Simulation summary

Task: estimate the SevenNet-l3i5 (machine-learned potential) result for Cd₅NiO₆ in No. 157 (remark: without LO-TO splitting).
Answer: top optical phonon 431 cm⁻¹

Q: What does rMS-RPBEl give for C4H6N2Te2Ge in Pmmn (at 1 GPa)?
A: The theoretical smallest direct gap is 2.706 eV.